Compound  System  Method  Remark  Soft-mode frequency along the a axis [1/cm]  Soft phonon frequency for polarization along b [1/cm]  ω_soft (E ∥ c) [1/cm]  Proportion of the ionic dielectric response along a arising from the soft phonon  Relative contribution of the soft mode to the lattice dielectric constant along b  Relative contribution of the soft mode to the lattice dielectric constant along c
(Sc, H) co-doped anatase TiO2 (2 Sc_Ti + 2 H_i in 8 f.u.)  lowest-energy config. found, stress = 0, SG P-1, ideal anatase axes, a ≤ b  LDA  the same calculation in r2SCAN+rVV10 missed its lab check  165  259  372  0.16  0.34  0.19
anatase-phase TiO2 with 2 Al substituted for Ti and 1 O atom removed in a cell of 8 formula units  lowest arrangement found, (001) film at +2% biaxial strain, space group P-1, the ideal anatase cell's axes a ≤ b  PBEsol  the same calculation in r2SCAN+rVV10 missed its lab check; r2SCAN+rVV10 missed a lab check of how strain shifts anatase's soft mode  350  66  395  0.17  0.12  0.12
Bi/Li-substituted SrTiO3 in the perovskite structure (1 Sr-site Bi and 1 Sr-site Li per 4 f.u.)  min-energy config. found, stress = 0, SG Pm, axes apc ≤ bpc ≤ cpc  PBEsol  the same calculation in r2SCAN+rVV10 missed its lab check; the cell is polar, so this may be a frozen ferroelectric's response; omits the quantum motion that keeps real SrTiO3 non-polar  88  82  82  0.20  0.21  0.24
TiO2 (rutile)  (111) film biaxially strained by 0%, I212121 structure, indexed on the parent rutile cell with a ≤ b  PBEsol  the same calculation in r2SCAN+rVV10 missed its lab check; its symmetry isn't settled; r2SCAN+rVV10 missed a lab check of how strain shifts anatase's soft mode; undoped rutile TiO2 comes out much too soft  105  105  74  0.49  0.49  1
CaTiO3 perovskite  Pnma (No. 62), unstressed, pseudo-cubic axes ordered a ≤ b ≤ c  r²SCAN+rVV10  this method missed its lab check; the soft mode is very sensitive to the pseudopotentials  77  58  58  0.58  0.59  0.59
rutile TiO2 supercell (8 formula units) with 2 Sc substituting for Ti and 2 F for O  most stable configuration found, cell and ions fully relaxed, P1 symmetry, ideal rutile axes (a ≤ b)  PBEsol  the same calculation in r2SCAN+rVV10 missed its lab check; the cell is polar, so this may be a frozen ferroelectric's response; undoped rutile TiO2 comes out much too soft  85  95  203  0.21  0.35  0.11
rutile TiO2 with 1 Ti replaced by Ba and 2 by Ta in a supercell of 16 formula units  most stable configuration found, cell and ions fully relaxed, P1 symmetry, ideal rutile axes (a ≤ b)  r²SCAN+rVV10  this method missed its lab check; the rutile cell is partly reconstructed; the rutile cell can't hold a distortion that may lower it; the cell is polar, so this may be a frozen ferroelectric's response; undoped rutile TiO2 comes out much too soft  87  87  63  0.17  0.16  0.20
Al/Ta-substituted SrHfO3 in the perovskite structure (1 Hf-site Al and 1 Hf-site Ta per 8 f.u.)  most favorable arrangement found, cell and ions relaxed, space group P-1, referred to pseudo-cubic axes a ≤ b ≤ c  LDA  the same calculation in r2SCAN+rVV10 missed its lab check  64  64  64  0.13  0.30  0.15
SrTiO3 perovskite  (001) film at 0% biaxial strain, space group Cc, pseudocubic axes a ≤ b  r²SCAN+rVV10  this method missed its lab check; functionals disagree on how polar it is; the cell is polar, so this may be a frozen ferroelectric's response; its symmetry isn't settled; r2SCAN+rVV10 missed a lab check of how strain shifts anatase's soft mode; omits the quantum motion that keeps real SrTiO3 non-polar  22  22  19  0.11  0.15  0.45
Ca-substituted rutile TiO2 (12-f.u. supercell, 1 Ca_Ti, 1 oxygen vacancy)  stress-free Pm cell, most stable ordering found, in the frame of the ideal rutile cell with a ≤ b  r²SCAN+rVV10  this method missed its lab check; the rutile cell is partly reconstructed; the rutile cell can't hold a distortion that may lower it; functionals disagree on whether it's polar; the cell is polar, so this may be a frozen ferroelectric's response; undoped rutile TiO2 comes out much too soft  69  69  39  0.16  0.16  0.78
Al-substituted rutile TiO2 (16-f.u. supercell, 2 Al_Ti, 1 oxygen vacancy)  fully strained (110) epilayer on RuO2, lowest-energy configuration sampled, SG Cm, axes as in ideal rutile, a ≤ b  PBEsol  the same calculation in r2SCAN+rVV10 missed its lab check; the rutile cell can't hold a distortion that may lower it; for one orientation of the dopants; the cell is polar, so this may be a frozen ferroelectric's response; r2SCAN+rVV10 missed a lab check of how strain shifts anatase's soft mode; undoped rutile TiO2 comes out much too soft  99  99  94  0.11  0.11  0.19
rutile TiO2 with 1 Ti replaced by Y and 1 by V in a supercell of 8 formula units  most stable of the configurations tested, unstressed, monoclinic Cm, axes as in ideal rutile with a ≤ b  LDA  the same calculation in r2SCAN+rVV10 missed its lab check; functionals give different forms of the rutile cell; the cell is polar, so this may be a frozen ferroelectric's response; undoped rutile TiO2 comes out much too soft  36  36  69  0.14  0.14  0.44